## In-Ga-O in the amorphous phase (In:Ga at. ratio 1:1), O atom (bonded to 2 In and 2 Ga; 2.33 Å from the defect) at interstitial H (charge +1; as a hydroxyl; nearest metals Ga at 2.5 Å, In at 2.7 Å, In at 2.7 Å, Ga at 2.8 Å and In at 3.1 Å)
LAK on r2SCAN geometries results
remark: such values missed their lab check; a learned potential made the glass
¹⁷O quadrupole coupling C_Q (eQV_zz/h): 2.42 MHz

## In-Ga-O in the amorphous phase (In:Ga at. ratio 1:5), O atom (bonded to 1 In and 2 Ga at 1.82 to 2.18 Å), defect-free, quenched sample 6
r2SCAN results
remark: such values missed their lab check; a learned potential made the glass
¹⁷O quadrupole coupling C_Q (eQV_zz/h): 5.39 MHz
EFG asymmetry parameter η: 0.40

## gas-phase dissociative ionization e⁻ + AlF3(PMe3) → AlF2(PMe3) + F⁺ + 2 e⁻
CCSD(T)//ωB97X-D3(BJ) results
remark: not checked against measurements
thermodynamic threshold (T = 0 K): 24.47 eV

## Mo deposition on an Mo(110) substrate by thermal ALD with sequential exposures to MoOF4 and then CH3CH2OH, doses: 10 Pa for 2 s then 100 Pa for 10 s, with 5 s purges
a mean-field microkinetic model on RPBE//rev-vdW-DF2 (worse than guessing on published processes) results
remark: this model missed its lab check; saturation is unsure, as dense layers rebuild the surface; no growth of Mo, with solid MoF3 favoured; that may be false, as this functional puts deposition too far uphill
net growth per cycle (GPC) of Mo at 300 °C: 0.00 atoms/nm²

## tetragonal SrTiO3(001) with a SrO top layer, originally bare, after O-to-Cl substitution of 5.0 O per nm² at 2 Cl per replaced O, removal of one surface atom as SrCl2(g), 1.21 nm² cell
r2SCAN+rVV10 results
remark: not checked against measurements; a rebuilt layer, which a real surface needn't reach; an upper bound
lowest-energy removal cost among the sites examined, any ligands taken off the surface: 3.28 eV

## Ru(PF3)2* → Ru(PF3)* + PF3* step on a mixed Ru/Si-terminated CsCl-type RuSi(110) slab carrying 14.4 extra Si atoms per nm², 0.97 nm² cell
optB88-vdW//rev-vdW-DF2 results
remark: the same calculation in rev-vdW-DF2 missed its lab check on clean surfaces' barriers; the surface itself rearranges; the layer rearranges into a higher form than its reference, and a lower one may exist; the barrier may be too high, as the path starts above the reactants' lowest state
forward activation barrier from the adsorbed reactant: 1.85 eV

## Si–C bond cleavage in the SiC or SiCO cluster model SiF3-CH2CH2SiH3 by OH⁻ in aqueous solution, 3 further explicit waters, etchant at 1 mol/L, an alternative to the lowest path found, associative path
DLPNO-CCSD(T)/CBS//B3LYP-D4 plus ωB97M-V/SMD solvation results
remark: this method missed its lab check; rough, as a constrained structure stands in for a saddle
activation free energy at 25 °C (largest rise from the reactants or any earlier minimum): 154.8 kJ mol⁻¹

## beta-silicon nitride, P_Si-O_i associate, net spin 1 μB at charge -2 and 0 μB at charge -3, in a metastable form at charge -2
HISS results
remark: it has rearranged away from the named sites; one charge is never the lowest (negative U); such values missed their lab check
lattice relaxation energy in charge state -2, starting from the relaxed structure of charge state -3: 1.27 eV
S (q = -2, from the q = -3 geometry): 21
effective phonon energy ħΩ in charge state -2, along the -2/-3 configuration coordinate: 54 meV
lattice relaxation energy in charge state -3, starting from the relaxed structure of charge state -2: 1.51 eV
S (q = -3, from the q = -2 geometry): 24
effective phonon energy ħΩ in charge state -3, along the -2/-3 configuration coordinate: 58 meV

## α-Al2O3 (R-3c), La on Al's site next to interstitial O, charge +1, spin 1/2, about C1 symmetry, nucleus: O with 4 Al at 1.86 to 2.02 Å, 2.34 Å from the atom with the most spin
r2SCAN on HSE06 geometries results
remark: in a test radical the isotropic part was over 25% off the all-electron value
¹⁷O isotropic hyperfine coupling constant: -25.0 MHz
axial component of the ¹⁷O hyperfine tensor, (A∥ − A_iso)/2: -18.5 MHz

## bare Cu(111) slab, C atom (bonded to H and 2 C) of intact adsorbed 2,2,6,6-tetramethyl-3,5-heptanedione (enol), coverage 0.67 per nm²
r2SCAN ΔSCF on r2SCAN+rVV10 geometries results
remark: not checked against measurements
core-level C 1s binding-energy shift (relative to C bonded to H and 2 C in gaseous Hthd, after adding the adsorbate-free surface's work function): -0.54 eV
initial-state part of the C 1s shift (relative to C bonded to H and 2 C in gaseous Hthd, after adding the adsorbate-free surface's work function): 1.26 eV
final-state (screening) part of the C 1s shift (relative to C bonded to H and 2 C in gaseous Hthd, after adding the adsorbate-free surface's work function): -1.80 eV

## reaction Ru(hfac)2(CO)2* → Ru(CF3C(O)CC(CF3)O)(hfac)(CO)2* + H* on Ru(0001) precovered with 0.6 hfac per nm², 1.59 nm² cell, hfac: hexafluoroacetylacetonate
harmonic transition-state theory on RPBE//rev-vdW-DF2 results
remark: any barrier to entering the layer is left out; may be too fast, as any rise to the separated fragments isn't counted
log₁₀ of the reaction probability per gas-surface collision at 300 °C, without blocking by the layer: -30.3

## fluorinated monoclinic HfO2(-111), with 18.3 F per nm², top Hf atom (originally bonded to 6 F; already out on the surface, 6.3 Å from its lattice site) carrying 4 Cl (the surface has 4 F fewer), in a rebuilt form of the surface, 1.31 nm² cell
r2SCAN+rVV10 results
remark: a state may be metastable; includes a rearrangement of the surface; the surface has many rebuilt forms, and lower ones may exist; the surface is metastable, as it has a lower form
atomic charge of Hf from Bader analysis: 2.56 e
total Bader charge of the ligands: -2.42 e
outward movement of the Hf atom: -0.23 angstrom
shortest surface bond of the Hf atom: 2.14 angstrom
CN of Hf to the surface (remaining bonds, excluding ligands): 2

## nitrogen substituting for oxygen together with added fluorine near the amorphous SiO2/amorphous InGaZnO4 interface, 6.5 Å into the amorphous InGaZnO4 from interface 1
HISS results
remark: one site in one model; the glass itself may hold the carrier; includes a wider rearrangement of the stack; an unsure charge correction; its depth differs with its charge; the same calculation in HSE06 missed its lab check
(+3/-2) charge transition level above the VBM of amorphous InGaZnO4: 2.82 eV

## pristine Cu2O(111), recoil ejection of O from the surface, kick along the outward normal to the O atom, which has 4 O-Cu bonds to the surface and lies 1.14 Å below the highest atom, 1.24 nm² cell at 0 K, one trajectory after a recoil of 7.456 eV
r2SCAN molecular dynamics results
instantaneous Ek of O in the surface-normal direction at 5.78 fs: 6.82 eV
instantaneous Ek of O in the surface-normal direction at 11.86 fs: 6.08 eV
instantaneous Ek of O in the surface-normal direction at 17.33 fs: 4.79 eV
instantaneous Ek of O in the surface-normal direction at 25.28 fs: 2.65 eV
instantaneous Ek of O in the surface-normal direction at 36.19 fs: 1.45 eV
instantaneous Ek of O in the surface-normal direction at 48.06 fs: 0.90 eV

## bare monoclinic-phase HfO2 (-111) substrate, C atom (bonded to 3 H and C; one of 4 alike) of intact adsorbed Si(OEt)4, coverage 0.76 per nm²
r2SCAN ΔSCF on r2SCAN+rVV10 geometries results
remark: not checked against measurements
ΔEB(C 1s) versus C bonded to 3 H and C in Si(OEt)4 vapour: 0.01 eV
initial-state part of the C 1s shift (relative to C bonded to 3 H and C in gaseous Si(OEt)4): 1.03 eV
final-state (screening) part of the C 1s shift (relative to C bonded to 3 H and C in gaseous Si(OEt)4): -1.02 eV

## Ga-Zn-O in the amorphous phase (Ga:Zn at. ratio 1:5), Zn atom (with a share of the trapped electrons; neighbours O at 1.93 and 1.96 Å; H at 2.05 Å; nearest metal Zn at 2.35 Å; 1.82 Å from the defect) at an O vacancy with one H 2.6 Å away (charge -1; as H on metal; the missing O was bonded to 1 Ga and 2 Zn; the metals nearest to the vacant site are Zn at 1.4 Å, Zn at 1.5 Å, Zn at 1.8 Å, Ga at 2.5 Å and Zn at 2.9 Å)
r2SCAN results
remark: such values missed their lab check; a learned potential made the glass; it may ionize in a larger cell; metals trap two of the electrons, and in HSE06 such forms are almost never as stable as charge +1
⁶⁷Zn quadrupolar coupling constant C_Q: 29.7 MHz
EFG asymmetry parameter η: 0.42

## InN (space group P6_3mc) doped with 8.9×10²⁰ cm⁻³ of Si replacing 2.78% of the In atoms, periodic array of neutral dopants, at the undoped r2SCAN lattice, no spin-orbit coupling
TASK on r2SCAN geometries results
remark: the same calculation in HSE06 missed its lab check
calculated Eg(doped) − Eg(undoped), taken between host-like band edges: -0.037 eV

## amorphous In-Ga-Zn-O (In:Ga:Zn = 4:2:3), In atom (neighbours O at 2.05, 2.06, 2.07, 2.09 and 2.52 Å; nearest metal Zn at 3.18 Å; 2.58 Å from the defect) at interstitial H (charge +1; as a hydroxyl; nearest metals In at 2.6 Å, In at 2.7 Å, In at 2.8 Å, In at 2.9 Å and Ga at 3.1 Å)
r2SCAN results
remark: not checked against measurements; a learned potential made the glass; without the cell's charged background, about 0.2 eV higher per unit of positive charge; with the core hole its sign may differ
initial-state contribution to the In 1s binding energy shift from the average over In atoms in the defect-free film: 0.21 eV
initial-state In 1s core-level binding energy shift relative to the same atom in the defect-free structure: 0.42 eV

## bare Ag(111), ordered monolayer of the sulfonic acid C10H5F17O3S (R-SO3H → RSO3* + ½ H2, R = 1H,1H,2H,2H-perfluorodecyl), 3.47 molecules per nm², 1 per cell
rev-vdW-DF2 results
total number of gauche linkages in the tails: 0 per cell
average number of bonds to the surface: 3 per molecule
mean molecule–substrate oxygen–silver bond distance: 2.34 angstrom

## interface-adjacent H interstitial in the Si3N4/GaN(1-100) heterostructure, 2.2 Å into the GaN from interface 2, bonded to 1 N at charge +1, bonded to 3 Ga at charge -1
HSE06 results
remark: one site in one model; its rebonding leaves an atom further out short of a bond; this method missed its lab check; includes rebonding
mass-weighted atomic displacement on charge capture or emission, ΔQ (+1/-1): 5.8 amu^½ Å

## an extra Zr atom in amorphous Ti38B25N37, relaxed from the largest voids, mean over sites
RPBE on r2SCAN geometries results
remark: not checked against measurements; a learned potential made the glass
solution energy relative to bulk Zr: -1.09 eV

## low quartz (silicon dioxide), C_O-S_O associate, in its lowest form at each charge
r2SCAN results
remark: the supercell may bias an open shell's anisotropy; not checked against measurements
strain derivative of the defect formation energy, dE_f/dε, for biaxial tension in the (001) plane, q = +1, EF at the VBM: 11 meV/%
rate of change of the formation energy with uniaxial-stress tensile strain along [100], q = +1, Fermi energy at the valence band edge, lowest value over orientations: -42 meV/%
maximum strain derivative of the defect formation energy over orientations, uniaxial tension along [100], charge state +1, Fermi level at the VBM: 33 meV/%

## cubic yttrium(III) oxide, Ca_Y-Hf_Y associate, charge -1, spin 1/2, on the Y site with 6 O at a mean 2.28 Å and the Y site with 6 O at a mean 2.28 Å, about C1 symmetry, nucleus: O with 4 Y at 2.22 to 2.28 Å, 4.15 Å from the atom with the most spin
HSE06 results
¹⁷O isotropic hyperfine coupling constant: -16.1 MHz
axial component of the ¹⁷O hyperfine tensor, (A∥ − A_iso)/2: -3.54 MHz
electric quadrupole interaction constant eQV_zz/h of O-17: -0.88 MHz
EFG asymmetry parameter η: 0.89
local spin population from Voronoi analysis: 0.067 electrons
integrated s spin density inside the atomic PAW sphere: 0.002 electrons

## a-C:H (36 at.% H, C96H54), reaction C=C + HBr → C(Br)-CH of one molecule with one C=C bond, at one 1.35 Å bond picked for a low transition state, with the attacked C bonded to 1 H and 2 C, and the double bond's other C to 1 H and 2 C at angles of 118° and 125° to the bond
PBE0-D3(BJ) on r2SCAN+rVV10 geometries results
remark: barely checked against measurements; the glass is a bond-switching model; probably about 0.2 eV too low, to judge by coupled cluster on molecules; the highest of 2 saddles
TS energy (relative to the isolated molecule and bare glass): 0.42 eV

## Ga-Zn-O in the amorphous phase (Ga:Zn at. ratio 1:1), O atom (neighbours Ga at 1.82 Å (which has 4 O), Ga at 1.85 Å (3 O), Zn at 1.90 Å (4 O); 3.31 Å from the defect) at an O vacancy holding one H (charge 0; as H on metal; the missing O was bonded to 3 Ga; nearest metals Ga at 1.9 Å, Ga at 2.0 Å, Ga at 2.4 Å, Zn at 2.9 Å and Zn at 3.4 Å)
r2SCAN results
remark: a learned potential made the glass; it may ionize in a larger cell; this form is never the stable one in HSE06
local s spin magnetization inside the PAW sphere: 0.011 electrons
p-projected spin density integrated over the atomic PAW sphere: 0.032 electrons

## one C atom replacing Si in the vicinity of the SiO2/4H-SiC(11-20) interface, 2.1 Å into the amorphous SiO2 from interface 2, at a site bonded to 4 O, Fermi level at the VBM of 4H-SiC, against graphite and Si
HISS results
remark: one site in one model; includes a wider rearrangement of the stack; its rebonding leaves an atom further out short of a bond; involves a charge that breaks a bond of the interface's own; not converged with the cell's size; its depth differs with its charge; not checked against measurements
formation energy for a defect charge of -2: 12.42 eV

## Hf0.25Zr0.75O2:Y (6.25 cat%) in the monoclinic P21/c phase with compensating V_O on 1.56% of sites, stress-free, one quasi-random Zr23Hf7Y2O63 cell
HSE06 results
remark: not checked against measurements
ε∞ (mean): 4.37

## Si(100)-(2×1) slab fully Cl-capped at the dimers, one Cl per dimer atom, etch step (*O)2(*SiCl)SiCl + Cl(g) → (*O)2SiCl2 + *SiCl• (Cl• breaking the Si-Si dimer bond; O inserted in two of its back bonds), 1.18 nm² cell
rev-vdW-DF2//r2SCAN+rVV10 results
remark: r2SCAN+rVV10 missed its lab check on barriers; a lower path may exist; semilocal DFT tends to lower or remove radicals' barriers; without the halogen atom's spin-orbit coupling
ETS relative to the separated reactants: -0.15 eV

## the first transition state in the aqueous oxidation of the Si-Si bond of SiF2-Si on an edge of a ten-atom cage cut from silicon and capped with H, as on a (100) face (a cluster model of silicon) by H2O2 with NH3, 3 further explicit waters, etchant at 1 mol/L, its parts already together, multistep oxidation; at this point: Si-O forms and 2 H transfers
B3LYP-D4/C-PCM results
distance between the central Si and the leaving Si: 2.352 angstrom
magnitude of the imaginary wavenumber: 818 1/cm
length of the partially formed Si-O bond: 1.984 angstrom
entering group–reaction centre–leaving group angle: 90 deg

## initially bare MgO(100) after substitution of 2.8 O/nm² by S, reaction O(surface) + 1/2 S2(g) → S(surface) + 1/2 O2(g), 1.41 nm² cell
r2SCAN+rVV10 results
remark: not checked against measurements
mean ΔE_rxn from zero up to this coverage: 2.00 eV

## AuAl2 (purple gold) (Fm-3m, no. 225), free-standing [110] nanowire (d = 0.47 nm), 4 atoms per repeat, as Al3Au
RPBE on rescaled r2SCAN geometries results
remark: this method missed its lab check on elements' work functions; partly reconstructed from the ideal cut
work function Φ: 4.17 eV

## the reaction H2O* → OH* + H* on Ir(111) precovered with 7.8 CO per nm², 1.03 nm² cell
harmonic transition-state theory on rev-vdW-DF2 results
remark: this method missed its lab check on clean surfaces' barriers; the layer rearranges into a higher form than its reference, and a lower one may exist
log10 of the forward rate constant in s⁻¹ at 200 °C: 4.8
log10 of the forward rate constant in s⁻¹ at 300 °C: 6.0
log10 of the forward rate constant in s⁻¹ at 400 °C: 7.0
log10 of the reverse reaction rate per site in s⁻¹ at unit coverages and 300 °C: 9.0
log₁₀ of the reaction probability per gas-surface collision at 300 °C, without blocking by the layer: -7.5